Calculated properties

Formula & Space group & System & Theory & Remark & Calculated E_gap [eV] & experiment \\
\hline
Mg2MnHf3Ir6 & Immm & - & HSE & - & 0.00 & - \\
NiPtBr₆ & R3̄, no. 148 & - & HSEsol & not the ground state & 1.59 & - \\
AuAl & P6₃/mmc, no. 194 & keeping the AuSn lattice & GGA-PBEsol & - & 0.00 & unstrained AuAl (phase not stated): band gap 0 eV (metallic, no gap) \\
Pd₄Al₃ & Immm, no. 71 & - & HISS & - & 0.00 & - \\
AlInSi₂S₆ & Cm, no. 8 & ε_[100] = +2.4%, uniaxial & HISS & - & 2.26 & - \\
Al2Tl2SSe3 & P3m1 & - & ωB97X & - & 4.10 & - \\
Co₂Ni₃Ag & P4/mmm, no. 123 & biaxially strained by -1.5% in the (001) plane & HSE & - & 0.00 & - \\
TaPd2Pt & P4/mmm & - & HISS & - & 0.00 & - \\